LaNaSe<sub>2</sub> (P-3m1) by GGA-PBEsol -> elastic constant C13 11.81 GPa, elastic constant C33 59.11 GPa, elastic constant C44 10.31 GPa, Poisson's ratio (Hill average) 0.282, longitudinal speed of sound in a polycrystal 3.466 km/s, transverse speed of sound in a polycrystal 1.909 km/s
TaSnTiS<sub>6</sub> (P3m1) by r²SCAN (remark: doubtful: it includes the strain energy of another functional's geometry) -> formation energy -1.03 eV per atom